DFT results

1. GaAlNAs in No. 25, [001], [100] shear strain component = +5.4%: LDA density of states within about 0.2 eV of the Fermi level 0.152 states/eV per atom, mean Fermi velocity 4.296 10⁵ m/s, energy relative to the unstrained cell 10.96 meV/atom, shear stress 4.137 GPa
2. Mn2ZnAl in No. 123, -1.6% uniaxial strain parallel to [001]: PBEsol density of states within about 0.2 eV of the Fermi level 0.689 states/eV per atom, mean Fermi velocity 3.617 10⁵ m/s, spin polarisation near the Fermi level -48.35 %, largest spin moment on one atom 2.434 μB, energy relative to the unstrained cell 1.227 meV/atom, uniaxial stress, positive in tension -1.317 GPa
3. NiGeC in F-43m, on the lattice of NiSiC: r2SCAN density of states within about 0.2 eV of the Fermi level 0.307 states/eV per atom, mean Fermi velocity 5.548 10⁵ m/s, largest spin moment on one atom 0.000 μB
4. Ag5AuSn2 in No. 25: revPBE density of states within about 0.2 eV of the Fermi level 0.296 states/eV per atom
5. Al3Sn in No. 223: PBE (remark: doubtful) density of states within about 0.2 eV of the Fermi level 0.588 states/eV per atom
6. WSi2 in P6/mmm: PBEsol density of states within about 0.2 eV of the Fermi level 0.415 states/eV per atom, mean Fermi velocity 8.223 10⁵ m/s, energy relative to the P6222 structure 615.0 meV/atom
7. NiMo2 in Fm-3m: PBEsol density of states within about 0.2 eV of the Fermi level 1.293 states/eV per atom
8. SnSeTe, isolated sheet: PBEsol density of states within about 0.2 eV of the Fermi level 0.194 states/eV per atom
9. EuScMn4P4 in No. 10, +1.6% uniaxial strain parallel to [010]: PBEsol density of states within about 0.2 eV of the Fermi level 0.785 states/eV per atom, spin polarisation near the Fermi level 18.99 %, largest spin moment on one atom 6.351 μB, energy relative to the unstrained cell 1.471 meV/atom, uniaxial stress, positive in tension 2.095 GPa
10. MoB-type WB: PBEsol density of states within about 0.2 eV of the Fermi level 0.300 states/eV per atom
11. SrLaFeTiO6 in No. 216, -1.5% uniaxial strain parallel to [111]: PBEsol density of states within about 0.2 eV of the Fermi level 0.387 states/eV per atom, spin polarisation near the Fermi level -99.99 %, largest spin moment on one atom 0.930 μB, energy relative to the unstrained cell 2.225 meV/atom, uniaxial stress, positive in tension -4.122 GPa
12. FeSe, isolated sheet, uniaxial Δa/a0 = +2%, with a the shortest lattice vector: r2SCAN (remark: doubtful) density of states within about 0.2 eV of the Fermi level 0.653 states/eV per atom
13. α-Ti, +1.5% uniaxial strain parallel to [11-20]: r2SCAN density of states within about 0.2 eV of the Fermi level 0.884 states/eV per atom, mean Fermi velocity 3.228 10⁵ m/s
14. WAg in No. 65: PW91+SOC (remark: doubtful: it relaxed to a cell whose proportions differ from the given one's by over 8%) density of states within about 0.2 eV of the Fermi level 0.699 states/eV per atom, mean Fermi velocity 5.042 10⁵ m/s
15. Pb5GeSi2 in No. 8: LDA density of states within about 0.2 eV of the Fermi level 0.193 states/eV per atom
16. Hg2Ga2SSe3, sheet, on the lattice of In2Ga2SSe3: PBE+D3(BJ) density of states within about 0.2 eV of the Fermi level 0.608 states/eV per atom
17. CoRhNiAl3 in P3m1, on the lattice of IrRhNiAl3: PBEsol density of states within about 0.2 eV of the Fermi level 0.605 states/eV per atom, spin polarisation near the Fermi level -3.15 %, largest spin moment on one atom 0.497 μB, Drude plasma energy (mean over directions) 5.106 eV, Drude plasma energy (in the basal plane) 5.104 eV, Drude plasma energy (along c) 5.108 eV
18. ReSSe in No. 160: PBE+D3(BJ) density of states within about 0.2 eV of the Fermi level 0.688 states/eV per atom, mean Fermi velocity 3.535 10⁵ m/s
19. Cd2AsCl in No. 166: r2SCAN density of states within about 0.2 eV of the Fermi level 0.179 states/eV per atom, mean Fermi velocity 5.202 10⁵ m/s
20. TiTa in Pmmn: r2SCAN density of states within about 0.2 eV of the Fermi level 0.946 states/eV per atom
21. Fe2Co3Ni3 in Pmmm: LDA density of states within about 0.2 eV of the Fermi level 0.928 states/eV per atom, spin polarisation near the Fermi level -53.85 %, largest spin moment on one atom 2.614 μB
22. SrVSb2 in I4/mmm, -0.5% biaxial strain in the (110) plane: PBEsol density of states within about 0.2 eV of the Fermi level 0.684 states/eV per atom, largest spin moment on one atom 1.256 μB, energy relative to the unstrained cell 0.266 meV/atom, mean in-plane stress, positive in tension -0.453 GPa
23. Pb5C4Ge in No. 156, at a pressure of 3 GPa: WC density of states within about 0.2 eV of the Fermi level 0.225 states/eV per atom
24. cubic NbC, in the NbN lattice: LAK density of states within about 0.2 eV of the Fermi level 0.321 states/eV per atom, mean Fermi velocity 9.086 10⁵ m/s
25. Ag2CuSn in P3m1: SCAN density of states within about 0.2 eV of the Fermi level 0.350 states/eV per atom, mean Fermi velocity 9.413 10⁵ m/s
26. Ba3Ca3AlBiO2 in P-4m2: revPBE+D3(BJ) (remark: doubtful) density of states within about 0.2 eV of the Fermi level 0.190 states/eV per atom
27. Ti4CoAlN2 in No. 187, at a pressure of 1.5 GPa: PBEsol density of states within about 0.2 eV of the Fermi level 0.718 states/eV per atom
28. PbSi3CGe3 in Pmm2, -1% biaxial strain in the (100) plane: revTPSS density of states within about 0.2 eV of the Fermi level 0.221 states/eV per atom
29. Ag6AlBi in No. 25, +1.5% uniaxial strain parallel to [010]: PBE density of states within about 0.2 eV of the Fermi level 0.290 states/eV per atom
30. WMoIr2Co4 in No. 38: r2SCAN density of states within about 0.2 eV of the Fermi level 0.476 states/eV per atom, spin polarisation near the Fermi level 6.62 %, largest spin moment on one atom 1.207 μB
31. Ir2PtPdSi4 in No. 6, -3.6% equibiaxial strain in (001): PBE density of states within about 0.2 eV of the Fermi level 0.145 states/eV per atom
32. Ni2PI in No. 8, +3.6% equibiaxial strain in (001): PBE density of states within about 0.2 eV of the Fermi level 0.700 states/eV per atom, energy relative to the unstrained cell 24.06 meV/atom, mean in-plane stress, positive in tension 5.601 GPa